At the PBEsol+DMFT level, Sr2CoCuP2 (space group P-6m2) shows a largest lasting moment of a d shell in the paramagnet of 0.621 μB, a largest instantaneous moment of a d shell of 1.475 μB and a mass enhancement of the quasiparticles of 1.702.
According to PBEsol+DMFT, Al5Ni4Co (space group No. 156) has a largest lasting moment of a d shell in the paramagnet of 0.552 μB, a largest instantaneous moment of a d shell of 1.509 μB and a mass enhancement of the quasiparticles of 1.590.
According to PBEsol+DMFT, Rh8Fe2TiZrMg4 (space group No. 139) has a largest lasting moment of a d shell in the paramagnet of 2.980 μB and a largest instantaneous moment of a d shell of 3.106 μB.
At the PBEsol+DMFT level, AlCr3N2 (space group No. 194) (in the unit cell of Ti3AlN2) shows a largest lasting moment of a d shell in the paramagnet of 2.885 μB and a largest instantaneous moment of a d shell of 3.169 μB.
According to PBEsol+DMFT, Co2Fe2Mn3 (space group No. 69) (pressure: 6 GPa) (remark: doubtful: the result may owe much to the strain of another method's geometry) has a largest lasting moment of a d shell in the paramagnet of 1.887 μB and a largest instantaneous moment of a d shell of 2.668 μB.
According to PBEsol+DMFT, Ga3Co2Mn (space group No. 123) (in the unit cell of MnCo2Al3) has a largest lasting moment of a d shell in the paramagnet of 2.100 μB and a largest instantaneous moment of a d shell of 2.687 μB.
At the PBEsol+DMFT level, Co2Ni3Mo (space group No. 187) shows a largest lasting moment of a d shell in the paramagnet of 0.999 μB, a largest instantaneous moment of a d shell of 1.741 μB and a mass enhancement of the quasiparticles of 2.315.
According to PBEsol+DMFT, Rh3Te2 (space group No. 155) has a largest lasting moment of a d shell in the paramagnet of 0.064 μB, a largest instantaneous moment of a d shell of 1.169 μB and a mass enhancement of the quasiparticles of 1.134.
According to PBEsol+DMFT, cubic perovskite MnRbCl3 has a largest lasting moment of a d shell in the paramagnet of 4.850 μB and a largest instantaneous moment of a d shell of 4.865 μB.
According to PBEsol+DMFT, GaAlZnCu4Mn (space group No. 123) has a largest lasting moment of a d shell in the paramagnet of 3.155 μB and a largest instantaneous moment of a d shell of 3.364 μB.
At the PBEsol+DMFT level, CrKRb2I6 (space group No. 164) shows a largest lasting moment of a d shell in the paramagnet of 3.396 μB and a largest instantaneous moment of a d shell of 3.574 μB.
According to PBEsol+DMFT, VMoNb2S8 (space group No. 25) has a largest lasting moment of a d shell in the paramagnet of 0.737 μB, a largest instantaneous moment of a d shell of 1.893 μB and a mass enhancement of the quasiparticles of 1.450.